Formula; Space group; Theory; Computed minimum direct band gap [eV]; Density [g/cc]; Energy relative to the most stable decomposition products [meV per atom]
ordered In0.25Al0.75P; P-43m; DFT-HSE06; 2.40; 3.06; 13